Calculated properties

Compound	Case	Functional	Remark	Common logarithm of the first-order rate constant (s⁻¹) at 200 °C	Common logarithm of the first-order rate constant (s⁻¹) at 300 °C	Common logarithm of the first-order rate constant (s⁻¹) at 400 °C
inward diffusion of O at the Si-terminated NiSi2(111) surface	2.0 O atoms/nm², from its most stable site on the surface to that up to 2.58 Å deep	RPBE + harmonic transition-state theory on rescaled rev-vdW-DF2 geometries and vibrations	not checked against measurements	-8.0	-4.4	-1.9
inward hopping of O at the Ru (0001) facet	1.7 O/nm², most stable site at depth ≤ 2.15 Å → most stable site at 2.15–4.3 Å depth	RPBE + harmonic transition-state theory on rescaled rev-vdW-DF2 geometries and vibrations	-	-13.1	-8.6	-5.3